hexagonal SrAuSi in P6₃/mmc, #194, V_Au⁰ defect, calculated in a cell of 24 atoms by PBEsol -> density of electronic states g(E) within roughly 0.4 eV on either side of the Fermi level 0.649 states/eV per atom
triclinic Pt₄S₃Se₃Te₂ in P1, #1, Sb_Te defect (site 1 of 2), sublattice concentration 1/4 by vdW-DF -> density of electronic states g(E) within roughly 0.4 eV on either side of the Fermi level 0.331 states/eV per atom
tetragonal La₂ZrPd₉ in P4/mmm, #123, Pdᵢ⁰ defect, calculated in a cell of 24 atoms by PBEsol -> density of electronic states g(E) within roughly 0.4 eV on either side of the Fermi level 0.238 states/eV per atom
tetragonal Sc₂VNi₉ in P4/mmm, #123 by HSEsol -> density of electronic states g(E) within roughly 0.4 eV on either side of the Fermi level 0.321 states/eV per atom
Pd5Zn2Si in Pbam, Cu substituting for Zn, 1 in 8 by r2SCAN -> density of electronic states g(E) within roughly 0.4 eV on either side of the Fermi level 0.269 states/eV per atom
NbTi2Si2C5 in P3m1 by r2SCAN -> density of electronic states g(E) within roughly 0.4 eV on either side of the Fermi level 0.309 states/eV per atom
tetragonal TiNb₂TaC₄ in P4/mmm, #123, Mo_Ta defect, sublattice concentration 1/4 by PBEsol -> density of electronic states g(E) within roughly 0.4 eV on either side of the Fermi level 0.347 states/eV per atom
Yb3Pt4 in R-3, neutral Pt vacancy (site 1 of 3), 28-atom cell by PBEsol (remark: doubtful: the average over energy may be far from the value at the Fermi level itself, and can even change the other way) -> density of electronic states g(E) within roughly 0.4 eV on either side of the Fermi level 6.851 states/eV per atom